First-principles data

Compound	System	Method	Remark	Closest Si-Cu approach [angstrom]	Closest Si-Al approach [angstrom]	net atomic charge of the Si solute from Bader analysis [e]	Normal expansion relative to the clean grain boundary [angstrom]
Si substituting for Cu at the Σ5 (310)[001] symmetric tilt grain boundary in θ-CuAl2	1.1 solute atoms per nm²	DFT (r2SCAN)	may include another fault beside the boundary; the solute's site lies off the boundary plane	2.29	2.52	-1.99	0.03